Simulation summary

(110)-oriented SnPo surface (F-43m, no. 216), 10.2 Å film / DFT-LDA / calculated minimum direct band gap 0.809 eV
Pb4SnS2Se3 (Cm), (010) surface, 6.4 Å film / HSE06 hybrid DFT / calculated minimum direct band gap 1.156 eV